First-principles data

Q: What does DFT (PBEsol) give for Li2GeS3 [Cmc21]?
A: The electron effective mass is 0.66 m_0.

Q: What does HSE06@PBE give for a nanosheet of MoWSe4?
A: The ionization energy is 5.35 eV.

Q: What does PET-OMat-S (machine-learned potential) give for omega-Ti?
A: The bulk elastic modulus is 106 GPa.
As measured, it has a bulk modulus of 138 GPa (ω).

Q: What does r²SCAN+D3(BJ)-ATM give for MoWN2 [P3m1]?
A: The formation energy from the elements is -0.44 eV/atom.

Task: estimate the SCAN result for a nanosheet of SnSSe (biaxial in-plane strain ε = +1.2%) (remark: doubtful).
Answer: E_vac − E_CBM 5.15 eV

Task: estimate the DFT (PBEsol) result for Ti2W2Si3Ge [Pmm2].
Answer: average DOS within approximately ±0.2 eV of the Fermi level 0.408 states/eV per atom

Task: estimate the DFT (PBE) result for MnSe [I-4m2] ((110) biaxial strain, ε∥ = -3.6%, ε⊥ = 0).
Answer: maximum phonon frequency at Γ (simulation cell) 241.2 cm^-1, largest local spin magnetic moment μ_spin 4.007 μ_B, energy difference ΔE with respect to the unstrained lattice 21.08 meV atom⁻¹ and mean in-plane stress σ∥ (positive = tensile) -4.020 GPa

Task: estimate the MACE-MPA-0 (machine-learned potential) result for Al2GeSiO7 [Cm].
Answer: V/N 10.8 Å3/atom